At the r²SCAN on HSE06 geometries level, nitrogen replacing oxygen next to zirconium replacing hafnium in monoclinic hafnia (P21/c) (charge 0, spin 1/2, on the O site with 3 Hf at a mean 2.08 Å, about C1 symmetry, nucleus: O with 1 Zr at 2.04 Å and 2 Hf at 2.05 to 2.15 Å, 2.79 Å from the atom with the most spin) (remark: this charge is never the stable one; the sign means little, as η is near 1) shows a ¹⁷O quadrupolar coupling constant CQ of 0.72 MHz.
According to r²SCAN on HSE06 geometries, silicon replacing aluminum next to a vacant oxygen site in theta-aluminum oxide (C2/m) (charge 0, spin 1/2, on the Al site with 4 O at a mean 1.77 Å and the O site with 3 Al at a mean 1.79 Å, about C1 symmetry, nucleus: O with 4 Al at 1.79 to 2.01 Å, 2.01 Å from the atom with the most spin) has a ¹⁷O quadrupolar coupling constant CQ of -1.14 MHz and an integrated spin magnetization in the atom's Voronoi volume of 0.048 electrons.
According to r²SCAN on HSE06 geometries, gold replacing zirconium in monoclinic zirconium dioxide (charge 0, spin 1/2, about C1 symmetry, nucleus: O with 2 Zr at 2.08 to 2.12 Å and 1 O at 2.38 Å, with the most spin) (remark: this charge is never the stable one) has a ¹⁷O quadrupolar coupling constant CQ of -12.3 MHz and an integrated spin magnetization in the atom's Voronoi volume of 0.737 electrons.